Computed values

According to r²SCAN, TlLa2ScO6 (P2_1/c) has a hole mass (along b) of 1.1 m_e, a hole mass (at 3° from a) of 1.2 m_e and a hole mass (at 3° from the normal to the ab plane) of 1.9 m_e.
According to r²SCAN, Sc4HfAl3 (P4/mmm) has a width of hyperbolic range of 0.00 eV and a mean interband ε2 from 800 to 2500 nm of 32.